gaseous SeH(NiPr2), name: (diisopropylamido)hydridoselenium / ωB97X-D3(BJ) / Se partial atomic charge (Hirshfeld) 0.05 e / Hirshfeld charge of the monatomic H ligand on the Se center 0.02 e / q_Hirsh(NiPr₂) -0.07 e